DFT results

Nb diffusion along the Σ11 (113)[1-10] symmetric tilt grain boundary in fcc Rh by GGA-PBEsol (remark: the same calculation in r2SCAN missed its lab check) → migration energy of the Nb–vacancy pair on Rh sites along [1-10] 1.04 eV, migration energy of the Nb–vacancy pair on Rh sites along [33-2] 2.07 eV